compound & space group & method & result \\
\hline
K2BaHgSb2 & Pmc21 & r2SCAN+rVV10 & energy of formation -0.75 eV per atom \\
KYP2Se6 & P212121 & r2SCAN+rVV10 & mean Bader charge (K) 0.85 e; mean Bader charge (Y) 1.96 e; mean Bader charge (P) 0.41 e; mean Bader charge (Se) -0.60 e \\
Zr2BiP & R3m & r2SCAN meta-GGA & permittivity at 633 nm (ε1) 6.8; permittivity at 633 nm (ε2) 22 \\
trigonal SrLuIO$_{6}$ & P$\bar{3}$1c & r2SCAN meta-GGA & quadrupole coupling size (Lu) 1976 MHz; highest NQR line (Lu) 423 MHz; field gradient Vzz (I) 0.93 ×10²¹ V/m²; field gradient's asymmetry (I) 0.00; quadrupole coupling size (I) 15.4 MHz; highest NQR line (I) 4.63 MHz \\
La3Mg2Ag3 & P63/mcm & r2SCAN meta-GGA & interband ε2 (3 eV) 8.4; interband ε2 (5 eV) 5.1 \\
CsPaH2F8 & P-3 & r2SCAN meta-GGA & distance to the next valence band 0.12 eV \\
hexagonal Zr$_{3}$Pd$_{2}$PtIn$_{3}$ & P$\bar{6}$2m & r2SCAN meta-GGA & interband ε2 (3 eV) 16; interband ε2 (5 eV) 11 \\
Y3IrPt2In2Sn & Amm2 & r2SCAN meta-GGA & mean interband ε2 from 800 to 2500 nm 23 \\
monoclinic MgMnF$_{4}$ & C2/c & r2SCAN+U & bulk over shear modulus 2.23; longitudinal sound speed 6.07 km/s; transverse sound speed 3.22 km/s; mean sound speed 3.59 km/s; Debye temperature 475 K; minimum lattice thermal conductivity 1.4 W/(m K) \\
triclinic C$_{14}$H$_{13}$N$_{3}$O$_{8}$ & P$\bar{1}$ & r2SCAN + SOC & valence spin splitting 0.00 meV; valence spin splitting coefficient α 0.00 eV Å; conduction spin splitting 0.00 meV; conduction spin splitting coefficient α 0.00 eV Å \\
orthorhombic Ca$_{3}$SnF$_{2}$ & Cmcm & r2SCAN meta-GGA & bulk modulus 45 GPa \\
rhombohedral NaIn$_{2}$PuBr$_{6}$ & R3 & r2SCAN+U & energy of formation -1.45 eV per atom \\
monoclinic Pd$_{8}$Se$_{2}$S & C2/m & r2SCAN meta-GGA & electrons per atom (filled shells, Pd 4d) 9.3; band centre from the Fermi level (filled shells, Pd 4d) -2.74 eV; electrons per atom (filled shells, Se 4p) 4.2; band centre from the Fermi level (filled shells, Se 4p) -5.54 eV; electrons per atom (filled shells, S 3p) 4.3; band centre from the Fermi level (filled shells, S 3p) -5.83 eV \\
Y4GeCBi & Cmcm & r2SCAN meta-GGA & states at Fermi level with spin-orbit coupling 0.55 per eV per atom \\
tetragonal La$_{2}$NiIr$_{4}$Ga$_{3}$ & P$\bar{4}$m2 & r2SCAN meta-GGA & energy of formation -0.68 eV per atom \\
orthorhombic K$_{3}$AgGe$_{4}$ & Pmmn & r2SCAN meta-GGA & nearest neighbours (Ge–Ge) 2.53 Å; nearest neighbours (Ag–Ge) 2.64 Å; nearest neighbours (K–Ag) 3.26 Å \\